Compound, Space group, Case, Functional, Result
ordered In0.5Al0.5N, #156, fixed GaAlN2 cell, DFT (PBEsol), mean nearest-neighbour distance 1.851 Å; average distance from the In site to its 4 nearest neighbors 2.008 Å
Ag1 Al1 Ir1 Pt1, #99, fixed CoPtAgAl cell, DFT (PBE), mean nearest-neighbour distance 2.609 Å; average distance from the Ir site to its 12 nearest neighbors 2.713 Å
V4AlC3, P63/mmc, on the lattice of V4InC3, DFT (PBE), mean nearest-neighbour distance 2.164 Å; average distance from the Al site to its 12 nearest neighbors 2.915 Å
NaLiNb2O6, R3, +1.5% shear strain between [0001] and [1-100], DFT (PBE), mean nearest-neighbour distance 1.954 Å; minimum first-shell distance around O 1.871 Å; longest O bond length in the first coordination shell 1.893 Å
ordered Zr0.5Ti0.5O2, #8, "(001) plane strained biaxially by +3%, remaining dimensions unchanged", DFT (PBEsol), mean nearest-neighbour distance 1.914 Å; minimum first-shell distance around O 1.762 Å; longest O bond length in the first coordination shell 2.425 Å
A15 Mo3Ga, -, "(001) plane strained biaxially by +2%, remaining dimensions unchanged", DFT (PBE), mean nearest-neighbour distance 2.581 Å; minimum first-shell distance around Ga 2.790 Å; longest Ga bond length in the first coordination shell 2.830 Å
Cr1 O2 Pd1, #12, "+3% [010] uniaxial strain, lateral dimensions fixed", DFT (PBE), mean nearest-neighbour distance 1.998 Å; minimum first-shell distance around Cr 1.985 Å; longest Cr bond length in the first coordination shell 2.005 Å
Ga2 S2 Te1, #109, "(001) plane strained biaxially by +3.6%, remaining dimensions unchanged", DFT (PBEsol), mean nearest-neighbour distance 2.362 Å; minimum first-shell distance around Ga 2.306 Å; longest Ga bond length in the first coordination shell 2.586 Å
ordered Hf0.5Ti0.5O3, -, nanosheet, DFT (PBEsol), mean nearest-neighbour distance 1.774 Å; thickness between the outermost atoms 4.566 Å; unit-cell edge length a 3.065 Å; b 3.972 Å; mean first-shell distance at the O site 1.899 Å
Na2 O3 Si1, #36, "(010) plane strained biaxially by +2.4%, remaining dimensions unchanged", DFT (PBEsol), mean nearest-neighbour distance 1.869 Å; minimum first-shell distance around Si 1.618 Å; longest Si bond length in the first coordination shell 1.700 Å
Co4GeSi, C2/m, on the lattice of Pt4GeSi, DFT (PBEsol), mean nearest-neighbour distance 2.432 Å; average distance from the Co site to its 10 nearest neighbors 2.727 Å
Ge1 O8 Zr3, #47, fixed Zr3NbO8 cell, r2SCAN meta-GGA, mean nearest-neighbour distance 2.151 Å; average distance from the Ge site to its 8 nearest neighbors 2.130 Å